First-principles data

Task: estimate the r2SCAN meta-GGA result for AgCu$_2$Sn in F$\bar{4}$3m.
Answer: DOS within ~0.2 eV of E$_F$ 0.208 states/eV per atom and ⟨v$_F$⟩ 12.91 10⁵ m/s

Task: estimate the revTPSS result for Ag$_3$Sb in Pm$\bar{3}$m (under 15 GPa pressure).
Answer: DOS within ~0.2 eV of E$_F$ 0.267 states/eV per atom

Task: estimate the DFT-LDA result for fcc Ir (+1.5% (111) biaxial strain).
Answer: DOS within ~0.2 eV of E$_F$ 0.922 states/eV per atom, ⟨v$_F$⟩ 7.862 10⁵ m/s, E$_{strained}$ − E$_{unstrained}$ 15.91 meV atom⁻¹ and average in-plane normal stress (+ tensile, − compressive) 11.86 GPa

Q: What does r2SCAN meta-GGA give for an isolated sheet of TaWS$_4$ (isotropic in-plane strain of +4.5%)?
A: The DOS within ~0.2 eV of E$_F$ is 0.311 states/eV per atom, the E$_{strained}$ − E$_{unstrained}$ is 64.40 meV atom⁻¹ and the mean normal membrane stress (tension positive) is 6.785 N/m.

Task: estimate the DFT (PBE) result for an isolated sheet of NbSnSe$_4$.
Answer: DOS within ~0.2 eV of E$_F$ 0.490 states/eV per atom

Task: estimate the r2SCAN+rVV10 result for ordered Ta$_{0.5}$Nb$_{0.5}$P in Pmm2.
Answer: DOS within ~0.2 eV of E$_F$ 0.164 states/eV per atom

Q: What does DFT (PBE) give for an isolated sheet of TiVP$_2$S$_6$ (remark: doubtful)?
A: The DOS within ~0.2 eV of E$_F$ is 0.294 states/eV per atom, the DOS spin polarization near E$_F$ is -99.81 % and the largest atomic spin magnetic moment is 1.761 μB.

Task: estimate the AM05 result for TiHfCN in R3m (+1.5% uniaxial strain along [0001]).
Answer: DOS within ~0.2 eV of E$_F$ 0.303 states/eV per atom and ⟨v$_F$⟩ 6.631 10⁵ m/s

Task: estimate the DFT (PBEsol) result for FePd in Pm$\bar{3}$m (under 3 GPa pressure) (remark: not the ground state).
Answer: DOS within ~0.2 eV of E$_F$ 1.415 states/eV per atom, ⟨v$_F$⟩ 2.794 10⁵ m/s, DOS spin polarization near E$_F$ -86.07 % and largest atomic spin magnetic moment 3.031 μB
In experiments on FePd (CuAu type, P4/mmm) at ambient pressure, the ordered moment is 2.9 μB (for Fe, ordered state).

Task: estimate the vdW-DF result for ordered AuIn$_{0.5}$Al$_{1.5}$ in Fmm2 (remark: doubtful: it relaxed to a cell whose proportions differ from the given one's by over 8%).
Answer: DOS within ~0.2 eV of E$_F$ 0.357 states/eV per atom

Q: What does rev-vdW-DF2 give for NbReS2Se2 in P-6m2 (-2% uniaxial strain along [1-100])?
A: The DOS within ~0.2 eV of E$_F$ is 0.758 states/eV per atom, the E$_{strained}$ − E$_{unstrained}$ is 2.845 meV atom⁻¹ and the uniaxial stress (tension positive) is -1.994 GPa.

Task: estimate the DFT-LDA result for an isolated sheet of Ti$_3$SSe$_5$.
Answer: DOS within ~0.2 eV of E$_F$ 0.292 states/eV per atom

Task: estimate the DFT (PBE) result for Zr$_2$CrSi$_6$ in C222 (-3.6% (100) biaxial strain, out-of-plane dimension fixed).
Answer: DOS within ~0.2 eV of E$_F$ 0.295 states/eV per atom, E$_{strained}$ − E$_{unstrained}$ 50.33 meV atom⁻¹ and average in-plane normal stress (+ tensile, − compressive) -16.17 GPa

Q: What does WC give for AuYTe2 in R3m (remark: doubtful)?
A: The DOS within ~0.2 eV of E$_F$ is 0.285 states/eV per atom.

Task: estimate the DFT (PBE) result for PbHf$_3$C$_3$Sn in P3m1 (under 6 GPa pressure).
Answer: DOS within ~0.2 eV of E$_F$ 0.214 states/eV per atom

Task: estimate the LDA (VWN) result for corundum-type Ti$_2$O$_3$ (+1% (10$\bar{1}$0) biaxial strain) (remark: doubtful).
Answer: DOS within ~0.2 eV of E$_F$ 0.436 states/eV per atom

Q: What does DFT (PBEsol) give for NiAg in Pm$\bar{3}$m (remark: doubtful)?
A: The DOS within ~0.2 eV of E$_F$ is 1.192 states/eV per atom and the DOS spin polarization near E$_F$ is -52.47 %.

Q: What does DFT (PBEsol) give for NiSb$_2$ in Pnnm (+1.6% (010) biaxial strain)?
A: The DOS within ~0.2 eV of E$_F$ is 0.415 states/eV per atom, the E$_{strained}$ − E$_{unstrained}$ is 6.299 meV atom⁻¹ and the average in-plane normal stress (+ tensile, − compressive) is 2.985 GPa.

Q: What does r2SCAN meta-GGA give for YScGe in I4/mmm?
A: The DOS within ~0.2 eV of E$_F$ is 1.083 states/eV per atom.

Q: What does r2SCAN meta-GGA give for orthorhombic PtSi (-1.5% (010) biaxial strain)?
A: The DOS within ~0.2 eV of E$_F$ is 0.212 states/eV per atom, the E$_{strained}$ − E$_{unstrained}$ is 5.261 meV atom⁻¹ and the average in-plane normal stress (+ tensile, − compressive) is -4.021 GPa.

Q: What does WC give for LaInN$_2$ in P4/mmm (under 3 GPa pressure)?
A: The DOS within ~0.2 eV of E$_F$ is 0.330 states/eV per atom and the ⟨v$_F$⟩ is 3.048 10⁵ m/s.

Q: What does DFT (PBE) give for Hf$_2$Mo$_2$C$_3$ in R3m (+2% (11$\bar{2}$0) biaxial strain)?
A: The DOS within ~0.2 eV of E$_F$ is 0.600 states/eV per atom, the E$_{strained}$ − E$_{unstrained}$ is 12.50 meV atom⁻¹ and the average in-plane normal stress (+ tensile, − compressive) is 7.757 GPa.

Q: What does DFT (PBE) give for CSi$_7$ in Amm2 (+1% [010] uniaxial strain)?
A: The DOS within ~0.2 eV of E$_F$ is 0.096 states/eV per atom.

Q: What does DFT (PBE) give for ordered Zr$_{0.5}$Hf$_{0.5}$N in Pmmn?
A: The DOS within ~0.2 eV of E$_F$ is 0.274 states/eV per atom.